First-principles data

An oxygen–vacancy defect pair (O_N–Vac_N) in GaN (charge +1, spin 1/2, about Cs symmetry, nucleus: N with 4 Ga at 1.94 to 1.97 Å, 1.96 Å from the atom with the most spin, mean of 2 alike) was studied in r2SCAN on HSE06 geometries (remark: in a test radical the isotropic part was over 25% off the all-electron value), where its isotropic part of the nitrogen-14 hyperfine tensor equals 8.89 MHz and its nitrogen-14 anisotropic hyperfine parameter (A∥ − a)/2 equals 1.16 MHz. Within r2SCAN on HSE06 geometries, a boron–scandium defect pair (B_Al–Sc_Al) in AlN (charge -1, spin 1/2, about C1 symmetry, nucleus: N with 1 B at 1.55 Å, 2 Al at 1.91 to 1.93 Å and 1 Sc at 2.11 Å, 2.11 Å from the atom with the most spin) (remark: in a test radical the isotropic part was over 25% off the all-electron value) is found to have an isotropic part of the nitrogen-14 hyperfine tensor of 28.6 MHz and a nitrogen-14 anisotropic hyperfine parameter (A∥ − a)/2 of 1.68 MHz. A germanium–hafnium defect pair (Ge_Si–Hf_Si) in beta-Si3N4 (charge -1, spin 1/2, about C1 symmetry, nucleus: N with 3 Si at 1.72 to 1.76 Å, 3.18 Å from the atom with the most spin) was studied in hybrid DFT (HSE06) (remark: this charge is never the stable one), where its isotropic part of the nitrogen-14 hyperfine tensor equals 34.1 MHz, its nitrogen-14 anisotropic hyperfine parameter (A∥ − a)/2 equals 1.81 MHz, its ¹⁴N nuclear quadrupole coupling constant equals -2.09 MHz, its η equals 0.25, its site spin magnetisation (Voronoi-cell integration) equals 0.064 electrons and its s-orbital spin population in the atom's PAW sphere equals 0.010 electrons. N on B's site in BN [F-43m] (charge -1, spin 1/2, about Cs symmetry, nucleus: N with 3 B at 1.48 to 1.51 Å, with the most spin) was studied in hybrid DFT (HSE06), where its isotropic part of the nitrogen-14 hyperfine tensor equals 70.9 MHz, its nitrogen-14 anisotropic hyperfine parameter (A∥ − a)/2 equals 23.8 MHz, its ¹⁴N nuclear quadrupole coupling constant equals -0.52 MHz, its η equals 0.47, its site spin magnetisation (Voronoi-cell integration) equals 0.405 electrons and its s-orbital spin population in the atom's PAW sphere equals 0.028 electrons.